{"formula": "TaNbP4", "sg": "#8", "xc": "PBE", "calculated band gap [eV]": 0.00}
{"formula": "NbRu3O8", "sg": "#65", "case": "neutral vacancy on the Ru sublattice (VRu) (site 2 of 2), vs. pure elements, 24 atoms/cell", "xc": "PET-OMAD-S (machine-learned potential)", "formation energy [eV]": 2.46}
{"formula": "Y2Sc2InN5", "sg": "C2/m", "xc": "PBEsol", "mean electron effective mass [m_e]": 0.36}
{"formula": "Zr2N2ClBr", "case": "Bi incorporated on the Zr sublattice (BiZr) (site 1 of 2) in a sheet, substituted fraction x = 1/8", "xc": "PBE", "remark": "doubtful: the moment doesn't fit the electron count, so bands are partly filled on this k-mesh", "calculated widest gap near the Fermi level [eV]": 1.838, "calculated gap between filled and empty levels [eV]": 0.000}